Simulation summary

With DD-r2SCAN, we obtain for a Mn_Al center in rhombohedral LAO (space group R-3c) (lowest-energy structure taken separately for each charge) (remark: rough, as the host's stress is far from linear; not checked against measurements) an Ω_rel for q = +1 with EF at the valence-band maximum of 0.9 Å³ and an Ω_rel for q = +1 with EF at the conduction-band minimum of -0.5 Å³.